Calculated properties

When a Ga atom (bonded to 5 O; to 4 O without the defect; 3.68 Å from the defect) at interstitial H (charge -1; as H on metal; nearest metals Zn at 1.7 Å, In at 1.8 Å, Zn at 2.9 Å, Ga at 3.2 Å and In at 3.4 Å) in a-InGaZnO4 cooled at a rate of 270 × 10¹² K/s is calculated with HSE06 on r²SCAN geometries (remark: such values missed their lab check; a learned potential made the glass; usually not the lowest form at this charge; includes a lasting rearrangement of the glass), the ⁷¹Ga quadrupolar coupling constant C_Q is 16.5 MHz.